First-principles data

At the r2SCAN+SOC level, NbNiB$_2$ in Pnma (at the r2SCAN equilibrium geometry, lattice constants ordered b < a < c) shows a ballistic conductance per area (across the (111) plane) of 0.339 ×10¹⁵ S/m².

According to HSE, YPtSn in Pnma (at the r2SCAN equilibrium geometry, lattice constants ordered b < a < c) has a ballistic conductance per area (across the (111) plane) of 0.444 ×10¹⁵ S/m².

According to r²SCAN, β-NiAs$_2$ (structure optimized with r2SCAN, axes chosen so that b > a > c) has a ballistic conductance per area (across the (111) plane) of 0.473 ×10¹⁵ S/m².

According to LAK, ZrCuSiAs in P4/nmm (r²SCAN geometry) has a ballistic conductance per area (across the (001) plane) of 0.140 ×10¹⁵ S/m², a ballistic conductance per area (across the (100) plane) of 0.288 ×10¹⁵ S/m², a ballistic conductance per area (across the (110) plane) of 0.254 ×10¹⁵ S/m², a ballistic conductance per area (across the (101) plane) of 0.275 ×10¹⁵ S/m² and a ballistic conductance per area (across the (111) plane) of 0.249 ×10¹⁵ S/m².

At the r2SCAN+SOC level, B19 AuCd in Pmma (r2SCAN structure, axes b < a < c) shows a ballistic conductance per area (across the (001) plane) of 0.760 ×10¹⁵ S/m², a ballistic conductance per area (across the (100) plane) of 0.801 ×10¹⁵ S/m², a ballistic conductance per area (across the (010) plane) of 0.802 ×10¹⁵ S/m², a ballistic conductance per area (across the (110) plane) of 0.802 ×10¹⁵ S/m², a ballistic conductance per area (across the (101) plane) of 0.798 ×10¹⁵ S/m² and a ballistic conductance per area (across the (011) plane) of 0.780 ×10¹⁵ S/m².

According to r2SCAN+SOC, LiCu$_2$Ge in Fm$\bar{3}$m (r²SCAN geometry) has a ballistic conductance per area (across the (001) plane) of 0.811 ×10¹⁵ S/m², a ballistic conductance per area (across the (110) plane) of 0.791 ×10¹⁵ S/m² and a ballistic conductance per area (across the (111) plane) of 0.807 ×10¹⁵ S/m².

At the GGA-PBEsol level, La$_3$Pd$_4$Si$_4$ in Immm (r²SCAN geometry, a < b < c setting) shows a ballistic conductance per area (across the (111) plane) of 0.498 ×10¹⁵ S/m².

According to r2SCAN+SOC, BaPdSb$_2$ in Cmcm (DFT-r2SCAN optimised structure, a$_0$ < c$_0$ < b$_0$) (remark: without dispersion, so weakly bound layers or chains may lie too far apart) has a ballistic conductance per area (across the (111) plane) of 0.294 ×10¹⁵ S/m².

According to LAK, LuCuSn in P6$_3$/mmc (r²SCAN geometry) has a ballistic conductance per area (across the (0001) plane) of 0.222 ×10¹⁵ S/m², a ballistic conductance per area (across the (10-10) plane) of 0.336 ×10¹⁵ S/m², a ballistic conductance per area (across the (11-20) plane) of 0.344 ×10¹⁵ S/m² and a ballistic conductance per area (across the (10-11) plane) of 0.331 ×10¹⁵ S/m².

According to HSE, SrHg$_2$ in Imma (r²SCAN geometry, a < b < c setting) has a ballistic conductance per area (across the (111) plane) of 0.422 ×10¹⁵ S/m².

According to r²SCAN, SrPdIn in Pnma (at the r2SCAN equilibrium geometry, lattice constants ordered b < a < c) has a ballistic conductance per area (across the (111) plane) of 0.458 ×10¹⁵ S/m².

According to r²SCAN, BaAg$_2$Ge$_2$ in I4/mmm (r²SCAN geometry) has a ballistic conductance per area (across the (001) plane) of 0.579 ×10¹⁵ S/m², a ballistic conductance per area (across the (100) plane) of 0.441 ×10¹⁵ S/m², a ballistic conductance per area (across the (110) plane) of 0.432 ×10¹⁵ S/m², a ballistic conductance per area (across the (101) plane) of 0.465 ×10¹⁵ S/m² and a ballistic conductance per area (across the (111) plane) of 0.449 ×10¹⁵ S/m².

At the GGA-PBEsol level, TaNiB in Cmcm (structure optimized with r2SCAN, axes chosen so that b > a > c) shows a ballistic conductance per area (across the (001) plane) of 0.511 ×10¹⁵ S/m², a ballistic conductance per area (across the (100) plane) of 0.573 ×10¹⁵ S/m², a ballistic conductance per area (across the (010) plane) of 0.249 ×10¹⁵ S/m², a ballistic conductance per area (across the (110) plane) of 0.563 ×10¹⁵ S/m², a ballistic conductance per area (across the (101) plane) of 0.546 ×10¹⁵ S/m² and a ballistic conductance per area (across the (011) plane) of 0.500 ×10¹⁵ S/m².

At the r2SCAN+SOC level, B2 YIn in Pm$\bar{3}$m (r²SCAN geometry) shows a ballistic conductance per area (across the (001) plane) of 0.323 ×10¹⁵ S/m², a ballistic conductance per area (across the (110) plane) of 0.336 ×10¹⁵ S/m² and a ballistic conductance per area (across the (111) plane) of 0.333 ×10¹⁵ S/m².

At the LAK level, orthorhombic Y$_3$Ge$_5$ (DFT-r2SCAN optimised structure, a$_0$ < c$_0$ < b$_0$) shows a ballistic conductance per area (across the (111) plane) of 0.234 ×10¹⁵ S/m².

According to HSE, Zr$_5$AlSn$_3$ in P6$_3$/mcm (r²SCAN geometry) has a ballistic conductance per area (across the (0001) plane) of 0.473 ×10¹⁵ S/m², a ballistic conductance per area (across the (10-10) plane) of 0.233 ×10¹⁵ S/m², a ballistic conductance per area (across the (11-20) plane) of 0.235 ×10¹⁵ S/m² and a ballistic conductance per area (across the (10-11) plane) of 0.412 ×10¹⁵ S/m².

According to r²SCAN, YNi2Si2 in I4/mmm (remark: not checked against measurements) has a ballistic conductance per area (across the (001) plane) of 0.788 ×10¹⁵ S/m², a ballistic conductance per area (across the (100) plane) of 0.671 ×10¹⁵ S/m², a ballistic conductance per area (across the (110) plane) of 0.641 ×10¹⁵ S/m², a ballistic conductance per area (across the (101) plane) of 0.714 ×10¹⁵ S/m², a ballistic conductance per area (across the (111) plane) of 0.669 ×10¹⁵ S/m² and a ballistic conductance per area (mean over all planes) of 0.725 ×10¹⁵ S/m².

According to r²SCAN, Hf$_2$Ni$_3$Si$_4$ in Cmce (DFT-r2SCAN optimised structure, a$_0$ < c$_0$ < b$_0$) has a ballistic conductance per area (across the (111) plane) of 0.420 ×10¹⁵ S/m².

At the r2SCAN+SOC level, LaPt4In in F-43m (r2SCAN structure) shows a ballistic conductance per area (across the (001) plane) of 0.302 ×10¹⁵ S/m², a ballistic conductance per area (across the (110) plane) of 0.314 ×10¹⁵ S/m² and a ballistic conductance per area (across the (111) plane) of 0.311 ×10¹⁵ S/m².

At the HSE level, CaCu4In in F-43m (remark: not checked against measurements) shows a ballistic conductance per area (across the (001) plane) of 0.626 ×10¹⁵ S/m², a ballistic conductance per area (across the (110) plane) of 0.677 ×10¹⁵ S/m², a ballistic conductance per area (across the (111) plane) of 0.671 ×10¹⁵ S/m² and a ballistic conductance per area (mean over all planes) of 0.658 ×10¹⁵ S/m².

According to HSE, lacunar spinel GaTa$_4$Se$_8$ (r²SCAN geometry) has a ballistic conductance per area (across the (001) plane) of 0.166 ×10¹⁵ S/m², a ballistic conductance per area (across the (110) plane) of 0.158 ×10¹⁵ S/m² and a ballistic conductance per area (across the (111) plane) of 0.152 ×10¹⁵ S/m².

At the r²SCAN level, LuSi in Cmcm (structure optimized with r2SCAN, axes chosen so that b > a > c) shows a ballistic conductance per area (across the (001) plane) of 0.766 ×10¹⁵ S/m², a ballistic conductance per area (across the (100) plane) of 0.227 ×10¹⁵ S/m², a ballistic conductance per area (across the (010) plane) of 0.303 ×10¹⁵ S/m², a ballistic conductance per area (across the (110) plane) of 0.244 ×10¹⁵ S/m², a ballistic conductance per area (across the (101) plane) of 0.591 ×10¹⁵ S/m² and a ballistic conductance per area (across the (011) plane) of 0.724 ×10¹⁵ S/m².

According to r2SCAN+SOC, D0c Pt$_3$Al (r²SCAN geometry) (remark: the lattice has imaginary phonons at 295 K in one or more functionals) has a ballistic conductance per area (across the (001) plane) of 0.482 ×10¹⁵ S/m², a ballistic conductance per area (across the (100) plane) of 0.556 ×10¹⁵ S/m², a ballistic conductance per area (across the (110) plane) of 0.590 ×10¹⁵ S/m², a ballistic conductance per area (across the (101) plane) of 0.550 ×10¹⁵ S/m² and a ballistic conductance per area (across the (111) plane) of 0.575 ×10¹⁵ S/m².

At the GGA-PBEsol level, LaZn$_4$ in Cmcm (structure optimized with r2SCAN, axes chosen so that b > a > c) shows a ballistic conductance per area (across the (001) plane) of 0.515 ×10¹⁵ S/m², a ballistic conductance per area (across the (100) plane) of 0.420 ×10¹⁵ S/m², a ballistic conductance per area (across the (010) plane) of 0.410 ×10¹⁵ S/m², a ballistic conductance per area (across the (110) plane) of 0.421 ×10¹⁵ S/m², a ballistic conductance per area (across the (101) plane) of 0.473 ×10¹⁵ S/m² and a ballistic conductance per area (across the (011) plane) of 0.501 ×10¹⁵ S/m².